{"compound": "low-cristobalite SiO2(101) carrying 4.9 single (Q³) SiOH groups per 100 Å²", "system": "reaction O-SiMe2Cl* + H2O → O-SiMe2(OH)* + HCl (co-reactant's ligand exchange; following O-H* + SiMe2Cl2 → O-SiMe2Cl* + HCl; the grafted Si is bonded to one O of the surface), 1.63 nm² cell", "method": "HSE06-D3(BJ)//r2SCAN+rVV10", "remark": "r2SCAN+rVV10 missed its lab check on barriers; a higher saddle may lie on the way", "activation energy from the adsorbed state [eV]": 1.11, "barrier height measured from the separated reactants [eV]": 0.38, "Ea,rev (from adsorbed products) [eV]": 0.99}
{"compound": "reaction of [Mn(H2O)6]³⁺ with C2H3O2⁻ in water to give [Mn(C2H3O2)(H2O)5]²⁺ and H2O", "system": "ligand, in any protonation state: acetate", "method": "r2SCAN-D4/SMD//B3LYP-D4 with no outer waters", "remark": "the same calculation in ωB97M-V/SMD missed its lab check; the method's mean absolute error on like measurements is 10.1 log units", "log10 of the association constant at 25 °C": 21.1}
{"compound": "interstitial H near the interface of orthorhombic HfO2(100) on amorphous Al2O3", "system": "6.3 Å into the orthorhombic HfO2 from interface 2, bonded to 1 O at charge +1, bonded to 2 Hf at charge -1", "method": "r²SCAN", "remark": "one site in one model; a metastable level in HSE06; the H stays a proton, with its electrons on the stack's own atoms; its depth differs with its charge; the same calculation in HSE06 missed its lab check", "defect charge transition energy (+1/0) above the valence band edge of orthorhombic HfO2 [eV]": 4.75}
{"compound": "In-Ga-Zn oxide (amorphous, 3:1:1 metal atomic ratio)", "system": "H atom (neighbours Zn at 1.68 Å (which has 4 O), In at 1.79 Å (4 O); nearest O at 2.44 and 2.48 Å) at an O vacancy holding one H (charge +1; as H on metal; the missing O was bonded to 2 In and 2 Zn; nearest metals Zn at 1.5 Å, In at 2.2 Å, In at 2.3 Å, Zn at 2.3 Å and Zn at 3.4 Å)", "method": "HSE06 on r2SCAN geometries", "remark": "such values missed their lab check, which had only other elements; a learned potential made the glass", "²H quadrupole coupling constant C_Q [MHz]": 0.053, "electric-field-gradient (EFG) asymmetry η": 0.70}